Calculated properties

formula & symmetry & system & theory & remark & result \\
\hline
elemental sulfur (S) & No. 221 & (11$\bar{2}$0) surface, 12.5 Å film & GGA-PBEsol & - & E$_{surf}$ 0.33 J m⁻² \\
Ba$_2$ZrS$_4$ & No. 139 & (100) surface, 7.4 Å film & GGA-PBEsol & - & E$_{surf}$ 0.54 J m⁻² \\
HfNbC$_2$ & No. 187 & (11$\bar{2}$0) surface, 4.8 Å film & GGA-PBE & - & E$_{surf}$ 3.26 J m⁻² \\
MnP-type NiSi & Pnma & Cu substituting for Ni, 1 in 16 & GGA-PBE & - & DOS within ~0.4 eV of E$_F$ 0.300 states/eV per atom \\
RuNi$_7$Si$_4$ & No. 12 & - & PET-OMat-S (machine-learned potential) & - & bulk modulus B$_0$ 206 GPa \\
Sb$_2$InP$_3$ & No. 187 & - & PBE+D3(BJ) & doubtful: it includes the strain energy of another functional's geometry & ΔH$_f$ 0.24 eV per atom \\
HInO$_2$ & No. 31 & (100) surface, 11.7 Å film & revPBE+D3(BJ) & - & conduction band minimum below the vacuum level 4.56 eV \\
Pd$_5$Pt$_3$Ge$_4$Si$_4$ & No. 8 & - & GGA-PBE & - & ΔH$_f$ -0.53 eV per atom \\